sulfur (space group P3_221, No. 154), ε_biax = +1.5% in the (0001) plane
functional: HSE06@PBE
theoretical Eg^dir: 3.189 eV

Ni3Cu3Sb2 (space group P-4m2, No. 115)
functional: r2SCAN
density of electronic states g(E) within roughly 0.2 eV on either side of the Fermi level: 0.482 states/eV per atom

ZrSnS4, two-dimensional (2D) nanosheet, in-plane strain: +0.5%, biaxial
functional: HSE06@PBE
theoretical Eg^dir: 1.746 eV

AgScF4 (space group P4/mmm), at 8 GPa
functional: r²SCANh
theoretical electronic band gap: 3.74 eV

NiCu (space group I4_1/amd, No. 141)
functional: PBEsol
remark: doubtful: it includes the strain energy of another functional's geometry
heat of formation: 0.05 eV per atom

Cd2ZnTe3 (space group I-4m2, No. 119), ε_biax = -2% in the (001) plane
functional: PBE
volume: 33.0 Å3/atom

rutile titanium dioxide (space group P4_2/mnm, No. 136), under +3% shear between [001] and [100]
functional: Buckingham (force field)
E(ε) − E(0): 3.491 meV per atom
shear stress component: 3.679 GPa

face-centered cubic gold
functional: PBEsol
ρ_calc: 19.18 g/cm³
average nearest-neighbor distance ⟨dNN⟩: 2.889 Å
unit-cell parameter a: 4.086 Å
mean distance d_avg of the 12 nearest atoms from the Au site: 2.889 Å
lab value: density 19.3 g/cm³ (native gold), a = 4.079 Å (fcc, 298 K, X-ray diffraction)

TiMoS5 (space group Pmn2_1, No. 31)
functional: PBEsol
remark: doubtful: the cell's symmetry or starting geometry may have kept it from a lower structure
unit-cell parameter a: 4.663 Å
unit-cell edge length b: 4.862 Å
cell length c: 14.11 Å
ρ_calc: 3.157 g/cm³
average nearest-neighbor distance ⟨dNN⟩: 2.219 Å
min. S–1NN distance: 2.110 Å

cupric oxide (space group P4_2/mnm, No. 136)
functional: BLYP
frequency of the lowest Γ-point optical mode (negative values denote imaginary frequencies): 42.88 1/cm

HgZnS2 (space group P6_3mc, No. 186)
functional: r2SCAN
conduction-band effective mass: 0.10 m0

LiHgC12 (space group P6/mmm)
functional: PBE
remark: doubtful: it relaxed to a cell whose proportions differ from the given one's by over 8%
heat of formation: -0.11 eV per atom